compound, space group, theory, remark, formation energy [eV/atom]
B₃V, R3̄m, SCAN, doubtful: it includes the strain energy of another functional's geometry, -0.49
RuV₂, P3̄m1, r2SCAN, -, -0.27
HgGe2SnSe4, Cmmm, rMS-RPBEl, doubtful: it includes the strain energy of another functional's geometry, -0.11
CrRb₃Se₄, I4̄3m, N12, -, -0.74
Fe₄Ni₃Pt₂, Imm2, MACE-MPA-0 (machine-learned potential), -, -0.11
Ca₆GeO₂Si, P4/mmm, PBEsol, -, -1.59
CdCl₆Na₂Sn, R3, PET-OMat-S (machine-learned potential), -, -1.52
B₂GaIn₂NP₄, Imm2, r2SCAN, -, -0.12
KLa₂NbO₆, C2/m, MS-PBEl, doubtful: it includes the strain energy of another functional's geometry, -3.04
ordered GeS₀.₂Te₀.₈, Imm2, vdW-DF3-opt1, doubtful: it includes the strain energy of another functional's geometry, -0.09
Ag2WBr6, R-3, vdW-DF-C09, doubtful: it includes the strain energy of another functional's geometry, -0.68
AgBrOPb, P4/nmm, MACE-MPA-0 (machine-learned potential), doubtful: it includes the strain energy of another functional's geometry, -0.81